NbCoSi (niobium cobalt silicide) (space group #216) by r2SCAN => atomic volume 14.6 Å³ per atom
Li-Ag compound Li4Ag (space group #87) by HSE06 => DOS near EF (about ±0.4 eV) 0.324 states/eV per atom
Hf-Ru-Rh compound Hf2RuRh (space group #123), (1,1) superlattice by r2SCAN => atomic volume 16.9 Å³ per atom
La2AlFeO6 (space group Fm-3m), 1 + 1 superlattice by PBEsol (remark: doubtful: the run may have ended in a false, metastable or unconverged electronic or spin state) => atomic volume 11.1 Å³ per atom
MgMnSe2 (space group P4/nmm), 2 + 2 superlattice by PBEsol+DMFT (remark: not the ground state) => largest long-lived d-shell local moment in the paramagnetic state 4.816 μB, largest instantaneous d-electron local moment 4.835 μB
La2Ce2Au3Ga (space group Pmm2), 1 + 1 superlattice by PET-OMat-S (machine-learned potential) => atomic volume 27.1 Å³ per atom
Cu2AlInBr8 (copper aluminum indium bromide) (space group #5), (1,1) superlattice by GW (G₀W₀@r²SCAN) => theoretical band gap Eg 3.26 eV
SiP, sheet, two layers, parallel, P over Si by r2SCAN => theoretical band gap Eg 1.23 eV
Zn2VSe4 (space group I-4) by optB88-vdW => atomic volume 23.8 Å³ per atom
wurtzite MgS by BLYP+U => electron effective mass 0.27 m₀
A15 Mo3Ge by HSE06 => theoretical band gap Eg 0.00 eV [experimental value: band gap = 0 eV (A15, a metal, no gap)]
Ag2SiSSe2 (space group Cmc21) by LAK => strong optical absorption onset E_onset at 10 μm⁻¹ 2.595 eV, reflectivity at 589 nm 24.36 %, real part of the complex refractive index at 589 nm 2.948, Im(ñ) at 589 nm 0.047, real part of the complex refractive index at 193 nm 2.178, Im(ñ) at 193 nm 1.534